DFT results

## CdHg3I3Br5 (Pmm2)
HSE06@PBE results
computed band-gap energy: 2.1 eV

## ordered Hf₀.₅Zr₀.₅SiO₄ (I4̄m2, tetragonal), neutral antisite Zr on the Si sublattice (site 2 of 2), 36-atom cell, from the pure elements
AM05 results
remark: doubtful: it includes the strain energy of another functional's geometry
formation energy E_f: 0.7 eV

## MoO₂Br₂, Cl-for-O substitution (site 2 of 2) in a sheet, 12.5% Cl
HSEsol results
computed width of the largest electronic gap close to EF: 0.772 eV
computed occupied-unoccupied gap: 0.454 eV
net spin magnetization integrated over the cell: 1 μB
maximum site-projected spin moment: 0.618 μB

## (100)-oriented ordered KCl₀.₆Br₀.₄ surface (Immm, orthorhombic), 9.0 Å film
PBEsol results
surface formation energy: 0.3 J/m²

## Pb5S4Se (R-3m), (11-20) surface, 6.4 Å film
BLYP results
ionization potential: 4.1 eV

## Hf2CN (P4/mmm)
r2SCAN results
D(E) averaged from about 0.4 eV below to about 0.4 eV above EF: 0.201 states/eV per atom

## CoAl2 (P2/m), (001) surface, 12.7 Å film
LDA results
remark: doubtful: it includes the strain energy of another functional's geometry
surface formation energy: 2.0 J/m²

## low cristobalite (SiO₂), (100) surface plane, 5.0 Å film
PBE results
electron affinity χ: 2.2 eV
observed: SiO2 (amorphous): electron affinity 0.9 eV (300 K, approximate)

## (112̄0)-oriented ordered Cd₀.₄Zn₀.₆S₀.₆Se₀.₄ surface (R3m, rhombohedral), 5.9 Å film
PBEsol results
electron affinity χ: 3.8 eV

## RuMo₃Si₈ (Cmmm, orthorhombic)
PBE results
D(E) averaged from about 0.4 eV below to about 0.4 eV above EF: 0.334 states/eV per atom

## Si₃C₂ (R3m, rhombohedral)
PBEsol results
D(E) averaged from about 0.4 eV below to about 0.4 eV above EF: 0.145 states/eV per atom

## zincblende Si₀.₅Ge₀.₅
r2SCAN results
volume per atom: 21 Å3/atom

## ordered Sn₀.₅Ge₁.₅SiN₄ (Pm, monoclinic), neutral missing Ge atom (site 3 of 3), 28-atom cell
AM05 results
remark: doubtful: the moment doesn't fit the electron count, so bands are partly filled on this k-mesh
computed width of the largest electronic gap close to EF: 1.234 eV
computed occupied-unoccupied gap: 0.000 eV

## Sr2AuC, (001) film, about 10 Å thick
PBE results
E_vac − EF: 2.9 eV

## (100)-oriented BiInO₃ surface (Pnma, orthorhombic), 6.1 Å film
PBEsol results
computed lowest direct bandgap: 1.730 eV

## PdNiSi₂ (Pmn2₁, orthorhombic)
vdW-DF2 results
D(E) averaged from about 0.2 eV below to about 0.2 eV above EF: 0.288 states/eV per atom